With r²SCAN, we obtain for Sc₂Mg₂Cu [I4/mmm, no. 139] a volume per atom of 21 Å³ per atom.